C1 N1 Ta1 V3 (Cm, no. 8) was studied in DFT-LDA (remark: doubtful: the cells may differ in a second way, such as a distortion that only some of them made, so their differences needn't come from the stated change), where its density of electronic states g(E) within roughly 0.2 eV on either side of the Fermi level equals 0.558 states/eV per atom.